* the reaction Al(CH3)I2* → AlI2* + CH3* on Cu(111): rev-vdW-DF2 (remark: this method puts whole depositions too far uphill) reaction energy E_rxn, non-interacting separate adsorbates 1.03 eV
* SiHCH₂CHCH₂(ads) → CH₂CHCH₂(ads) + SiH(ads) on δ-Ni₂Si(100) with Ni termination, axes b < a < c: rev-vdW-DF2 (remark: this method missed its lab check) activation barrier relative to the adsorbed reactant 0.66 eV